Computed values

TiCo₃Ni₅ [Imm2, No. 44] was studied in SevenNet-0 (machine-learned potential), where its shear modulus (Hill average) equals 66.99 GPa, its Young's modulus (Hill average) equals 178.5 GPa, its highest zone-centre vibration of the computed cell equals 264.7 cm⁻¹, its energy of mixing from TiNi8 and TiCo8 in the I4/mmm structure equals 28.58 meV/atom, its Poisson's ratio (Hill average) equals 0.332 and its longitudinal speed of sound in a polycrystal equals 5.565 km/s.
A (110) slab of BiO₂ [C2/c, No. 15] (15.4 Å film) was studied in PBEsol+D3(BJ) (remark: doubtful: it includes the strain energy of another functional's geometry), where its surface energy equals 1.26 J/m².
Within MACE-MPA-0 (machine-learned potential), a (11-20) slab of Ga₃B₂P₃Sb₂ [R3m, No. 160] (5.6 Å film) is found to have a surface energy of 0.34 J/m².
Cadmium at the gallium position (site 3 of 3) in Ga₃AlAs₄ [P2₁, No. 4] (1 in 12) was studied in GGA-PBEsol, where its substitution energy equals 0.66 eV.
Within BEEF-vdW, a neutral Y-on-Pt antisite (5-fold site) in Y2Pt3CuGe4 [P-4m2] (30-atom cell) is found to have a density of states within about 0.4 eV of the Fermi level of 0.406 states/eV per atom.
Within r2SCAN+SOC, Cu₃Sn₂Bi [P6₃/mmc, No. 194] is found to have a density of states within about 0.4 eV of the Fermi level of 0.371 states/eV per atom.
Pt3Se4Te2 [R3] was studied in LDA, where its density of states within about 0.4 eV of the Fermi level equals 0.338 states/eV per atom.
Within GGA-PBEsol, indium at the gold position (5-fold site) in Sr₂Au₃AgGa₄ [C222, No. 21] (1 in 9) is found to have a density of states within about 0.4 eV of the Fermi level of 0.431 states/eV per atom.
Within HSE, manganese at the iron position in FeCo₃PtNi₃ [R-3m, No. 166] (1 in 4) is found to have a density of states within about 0.4 eV of the Fermi level of 0.286 states/eV per atom, a spin polarisation near the Fermi level of -43.56 %, a net spin moment of the cell of 49.1 μB and a largest spin moment on one atom of 3.910 μB.
Within r²SCAN, the (10-10) surface of Zr3NiCu2Al3 [P-62m] (11.2 Å film) is found to have a work function of 3.34 eV.
The (100) surface of Sc2Au2Zn3 [C2/m] (4.4 Å film) was studied in r2SCAN+rVV10, where its work function equals 3.70 eV.
Within r²SCAN, a (100) slab of CaFeNiAs₂ [I-4m2, No. 119] (4.0 Å film) (remark: not the ground state) is found to have a work function of 4.77 eV.